1. hafnium dioxide (space group P42/nmc): DFT-LDA mean electronic relative permittivity 5.043; vs measured: HfO2 (phase not stated): electronic permittivity 4 (from refractive index squared)
2. ruthenium tetraboride (space group Pnnm), uniaxial strain ∥ [100]: -2.4%: GGA-PBE (remark: doubtful) density of states within about 0.2 eV of the Fermi level 0.202 states/eV per atom
3. Ce1 Cu2 Ge1 Si1 (space group I4mm), +0.8% equibiaxial strain in (100): GGA-PBEsol calculated band gap 0.00 eV
4. Ca2 Hf1 O6 V1 (space group P4/mmm): GGA-PBE density of states at the Fermi level 0.314 states/eV per atom, spin polarisation near the Fermi level 83.46 %
5. BaCaTi2O6 (space group Fm-3m): GGA-PBE calculated band gap 1.77 eV
6. As1 Be1 In1 (space group P63/mmc): GGA-PBEsol (remark: doubtful) elastic constant C44 17.14 GPa, Poisson's ratio (Hill average) 0.291, longitudinal speed of sound in a polycrystal 4.145 km/s, transverse speed of sound in a polycrystal 2.252 km/s, elastic Debye temperature 275.9 K
7. wurtzite GaN (space group P63mc), started as wurtzite: PBEsol+D3(BJ) (remark: doubtful: it includes the strain energy of another functional's geometry) energy relative to the P63mc structure -250.9 meV/atom
8. Cs1 Hg1 Mo1 S4 (space group F-43m): SCAN density of states within about 0.2 eV of the Fermi level 0.580 states/eV per atom
9. TiMo5 (space group P2/m): BLYP calculated band gap 0.00 eV
10. Co1 K1 O2 (space group Cmme), -1% equibiaxial strain in (110): GGA-PBEsol lattice constant a 5.251 Å, lattice constant b 5.331 Å, lattice constant c 7.809 Å, density 3.951 g/cm³, mean distance to the nearest neighbour 2.026 Å, shortest distance from Co to its first shell of neighbours 1.735 Å; vs measured: unstrained Co1 K1 O2 (tetragonal, P4/nmm): density 3.65 g/cm³ (powder, directly measured, not X-ray density)
11. Ir3Ag3Sb2 (space group P4mm): MACE-MPA-0 (machine-learned potential) lowest optical phonon at the zone centre (negative if imaginary) 51.14 cm⁻¹
12. 1T-tin(IV) sulfide, -1.2% equibiaxial strain in (0001): GW (G0W0 from PBE) calculated band gap 2.20 eV; vs measured: unstrained SnS2 (P-3m1): band gap 2.17 eV
13. β-carborundum, -1% equibiaxial strain in (001): GGA-PBE density 3.213 g/cm³, mean distance to the nearest neighbour 1.888 Å, shortest distance from C to its first shell of neighbours 1.888 Å, longest distance from C to its first shell of neighbours 1.888 Å, strain normal to the (001) plane 0.657 %; vs measured: unstrained SiC (β, cubic, F-43m): density 3.21 g/cm³ (theoretical)
14. Al5 As4 P1 (space group I-4), -1.5% equibiaxial strain in (001): GGA-PBEsol lowest optical phonon at the zone centre (negative if imaginary) 109.6 cm⁻¹
15. Fe3 Mn1 (space group P4/mmm), +3% equibiaxial strain in (100): LDA (VWN) magnetic moment 1.79 μB per atom
16. Ga1 In1 N2 (space group Pmn21), 50% unlike-species pairs, Pm ordering: PET-MAD-S 1.6 (machine-learned potential) energy relative to the P3m1 order -29.63 meV/atom